* dried amorphous SiO2, with strained, exposed Si and 1.4 free OH per nm², surface O atom (bonded to 2 Si, and to Al of the adsorbate; 0.8 Å below the adsorbate-free surface's top heavy atom) beside reacted AlCl3 (split into AlCl2 (on O) and Cl (on Si)), coverage 0.69 per nm²: r2SCAN ΔSCF on r2SCAN+rVV10 geometries (remark: its lab check passed, but had no case like this; one small patch, and a learned potential made the glass; the surface is metastable, as it has a lower form; other products may be lower) O 1s core ionization energy (relative to the vacuum level of the surface with no adsorbate, calibrated using one experimental peak) 539.21 eV, O 1s CLS relative to the substrate component 1.04 eV, initial-state O 1s chemical shift referenced to the substrate signal 1.41 eV, final-state contribution to the O 1s core-level shift relative to the substrate peak -0.37 eV
* melt-quenched amorphous InGaZnO$_{4}$ (quench rate 270 K/ps), In atom (bonded to 5 O; 3.46 Å from the defect) at interstitial H (charge -1; as a hydroxyl; nearest metals In at 2.7 Å, In at 2.8 Å, Ga at 3.2 Å, In at 3.5 Å and Zn at 3.5 Å): LAK on r2SCAN geometries (remark: such values missed their lab check, which had only other elements; a learned potential made the glass; it may ionize in a larger cell; metals trap two of the electrons, and in HSE06 such forms are almost never as stable as charge +1) C_Q(¹¹⁵In) 230 MHz